Simulation summary

Compound, Symmetry, System, Theory, Result, measured
In3Si3PTe8, C2/m, far pair, r2SCAN+D3(BJ), interaction energy of the pair (negative for attraction) -0.110 eV, -
In4GaP5, I-4m2, "(100) surface, 4.1 Å film", r2SCAN+D3(BJ), ionization energy 5.54 eV, -
wurtzite ZnO, P63mc, -, HSE, calculated widest gap near the Fermi level 2.513 eV; calculated gap between filled and empty levels 2.513 eV, "band gap = 3.3 eV (adamantine, 300 K)"
NiPdAuZn, Pmmm, -, r²SCAN, density of states within about 0.4 eV of the Fermi level 0.676 states/eV per atom; spin polarisation near the Fermi level -56.48 %; shear modulus (Hill average) 55.32 GPa; Young's modulus (Hill average) 149.6 GPa; largest spin moment on one atom 0.546 μB; Poisson's ratio (Hill average) 0.352, -
intermetallic Zr₆RhAl₂, "P6̄2m, No. 189", "Ge_{Al} defect, site fraction 1/6", r²SCAN, substitution energy -0.93 eV, -
NaBiHf₂O₆ (sodium bismuth hafnium oxide), "R3, No. 146", "neutral V_{O} defect (2-fold site), 40-atom supercell, referenced to the pure elements", HSE, defect formation energy 5.12 eV, -
CoBiAsO₅, "P1̄, No. 2", "Sn_{Bi} defect, site fraction 1/4", GGA-PBEsol, net spin moment of the cell 13 μB; largest spin moment on one atom 2.618 μB, -
TaSeTe, P3m1, -, rev-vdW-DF2, density of states within about 0.2 eV of the Fermi level 0.625 states/eV per atom; mean Fermi velocity 4.645 10⁵ m/s, -